According to LDA, tetragonal MgSc<sub>2</sub>Pd<sub>3</sub> (P4/mmm, tetragonal) has a theoretical band gap of 0.00 eV.
In experiments on C (Fd-3m), the band gap is 5.5 eV (diamond, 298 K). At the r²SCAN level, diamond (carbon) shows a theoretical band gap of 4.36 eV.
According to LAK, hexagonal Pd<sub>2</sub>Ag<sub>7</sub> (P-62m, hexagonal) has a density of states within about 0.4 eV of the Fermi level of 0.272 states/eV per atom.
At the r²SCAN level, neutral antisite Br on the Sb sublattice in cubic Ca<sub>3</sub>SbBr<sub>3</sub> (Pm-3m, cubic) (28-atom simulation cell) (remark: doubtful) shows a net spin moment of the cell of 0.100 μB and a largest spin moment on one atom of 0.004 μB.
According to HSE06, neutral antisite Zn on the Cd sublattice in rhombohedral MgCdZn<sub>4</sub>S<sub>6</sub> (R3m, rhombohedral) (relative to the pure elements, supercell of 48 atoms) (remark: doubtful: it includes the strain energy of another functional's geometry) has a defect formation energy of -0.63 eV.
At the GAM level, the (100) surface of Ta4Ga2C (Pbam) (10.8 Å film) shows a theoretical band gap of 0.00 eV.
According to PET-OMat-S (machine-learned potential), V substituting for Ti in HfTi2B4 (Immm) (1 in 10) has a substitution energy of 0.23 eV.
At the r²SCAN+rVV10 level, the neutral Zn vacancy (next to 1 S and 3 Se) in rhombohedral Cd<sub>5</sub>Zn<sub>2</sub>S<sub>6</sub>Se (R3m, rhombohedral) (relative to the pure elements, supercell of 42 atoms) (remark: doubtful: it includes the strain energy of another functional's geometry) shows a defect formation energy of 4.16 eV.
At the optB86b-vdW level, a Ge-for-As substitution in trigonal BaZrAs<sub>2</sub>O<sub>8</sub> (P-3, trigonal) (1 in every 6 substituted) (remark: doubtful: it includes the strain energy of another functional's geometry) shows a substitution energy of 0.76 eV.
At the LDA level, the neutral Ba vacancy in tetragonal BaAu<sub>2</sub>GaSi (P4/nmm, tetragonal) (30-atom simulation cell) shows a density of states within about 0.4 eV of the Fermi level of 0.511 states/eV per atom.
At the r²SCAN level, monoclinic Mg<sub>2</sub>BN<sub>2</sub>Br (C2/c, monoclinic) shows a volume of 15.4 Å³ per atom.
According to PBEsol, the orthorhombic Li<sub>4</sub>CuNCl<sub>2</sub>(100) surface (Immm, orthorhombic) (t<sub>film</sub> = 7.2 Å) has a surface energy of 0.90 J/m².